First-principles data

According to r2SCAN+rVV10, the reaction Hf-O + H2 → Hf-H + H-O of one molecule with one Hf-O bond in amorphous phase of La2Hf2O7 (at one 2.15 Å bond picked for a low transition state and for a low product, with the attacked Hf bonded to 6 O, and the leaving O to 2 Hf and 2 La at angles of 90°, 123° and 126° to the bond, in the product) (remark: a learned potential made the glass; other bonds change too) has a distance of the departing oxygen atom from the attacked hafnium atom of 3.86 Å, a Hf···H separation of the attacked centre and the guest molecule's attacking atom of 2.10 Å, a distance between the attacking H of the molecule and the transferred H of 2.39 Å and an O(leaving)–H(transferred) distance of 1.00 Å.
At the r2SCAN meta-GGA level, the B_Ga-Cd_Ga complex in GaN (charge -1, C1 symmetry, local vibrational mode: the 4th highest of 7, in a phonon gap) shows a squared amplitude of the normalised mass-weighted eigenvector on one N atom at a distance of 1.71 Å from the defect B of 0.37, a fraction of the mode's kinetic energy localized on the defect's B atom of 0.26, a squared amplitude of the normalised mass-weighted eigenvector on one N atom at a distance of 1.69 Å from the defect B of 0.18 and an inclination to the c axis of the motion of the boron atom in the defect of 24 °.
According to harmonic transition-state theory on optB88-vdW//rev-vdW-DF2, the surface reaction Rh(CH2CHCH2)3_ads → Rh(CH2CHCH2)2(CH2CHCH)_ads + H_ads on Rh(111) with 5.1 × 10¹⁴ cm⁻² of preadsorbed H (surface cell area 1.57 nm²) (remark: the same calculation in rev-vdW-DF2 missed its lab check on clean surfaces' barriers; the barrier may be far too high, as the path may not begin at the reactant's lowest pose; the barrier may be too low, as DFT didn't follow the whole path; may be too fast, as any rise to the separated fragments isn't counted) has a log10 of the forward rate constant in s⁻¹ at 200 °C of 3.0, a log10 of the forward rate constant in s⁻¹ at 300 °C of 4.9 and a log10 of the forward rate constant in s⁻¹ at 400 °C of 6.2.
According to r2SCAN-D4/SMD//B3LYP-D4, the aqueous cleavage of the Si-O bond of SiF-O at a corner of the prism Si6O9, on the edge between its two triangles, whose other corners bear H (a cluster model of SiO2) by HF (3 further explicit waters, etchant at 1 mol/L, an alternative to the lowest path found, associative path) (remark: this method missed its lab check) has a Gibbs free energy barrier at 25 °C (largest rise from the reactants or any preceding minimum) of 53.9 kJ mol⁻¹.
At the HSE06 hybrid DFT level, the Mg_Hf-Si_Hf complex in ordered Hf0.5Zr0.5O2 [#7] (polar orthorhombic phase, Hf and Zr in alternate (001) planes, charge -1, spin 1/2, about C1 symmetry, nucleus: Zr with 7 O at 2.10 to 2.22 Å, 2.15 Å from the atom with the most spin) (remark: this charge is never the stable one; the isotropic part is numerically unsure by about 3 MHz; the isotropic part lacks core polarization) shows a ⁹¹Zr Fermi contact term A_iso of 9.03 MHz.
According to PW6B95-D3(BJ)//ωB97X-D3(BJ), the gas-phase protolysis Cu(acac)2 + HN(CH3)2 → Cu(N(CH3)2)(acac) + Hacac (Hacac: acetylacetone (enol), acac: acetylacetonate) (remark: the same calculation in ωB97M-V missed its lab check on transition metals' reaction enthalpies) has a ΔH_rxn at 298 K of 87.0 kJ mol⁻¹.
At the transition-state theory on HSE06-D3(BJ)//r2SCAN+rVV10 level, the reaction N-WCl4* + N2H4 → N-WCl3(NHNH2)* + HCl (co-reactant's ligand exchange; following N-H* + WCl5 → N-WCl4* + HCl; the grafted W is bonded to one N of the surface; one surface proton has also moved) on β-Si3N4(0001) with 6.0 NH2 and 6.0 NH per nm² (1.50 nm² cell) (remark: r2SCAN+rVV10 missed its lab check on barriers; a lower path may exist; the products lie above the transition state) shows a log10 of the rate in s⁻¹ per unoccupied site for gas-phase reactant at 1 Torr crossing the barrier at 200 °C of 0.2, a log10 of the rate in s⁻¹ per unoccupied site for gas-phase reactant at 1 Torr crossing the barrier at 300 °C of 0.6, a log10 of the rate in s⁻¹ per unoccupied site for gas-phase reactant at 1 Torr crossing the barrier at 400 °C of 0.8, a log10[k(100 °C)/s⁻¹], starting from the adsorbed state of -1.0, a log10[k(200 °C)/s⁻¹], starting from the adsorbed state of 2.1 and a log10[k(300 °C)/s⁻¹], starting from the adsorbed state of 4.1.
According to DFT (PBEsol), Nb5B6 [#65] (in the setting with a < b) has a lattice constant a of 3.1403 Å, a unit-cell parameter b of 22.6864 Å and a c-axis lattice parameter of 3.2821 Å.